Q: What does r2SCAN+D3(BJ) give for monoclinic TaPt2Se6 (C2/m, no. 12)?
A: The mean atomic volume is 22.1 A^3/atom.

Q: What does RPBE give for cubic SnZrO3 (Pm-3m, no. 221)?
A: The compression modulus is 147 GPa.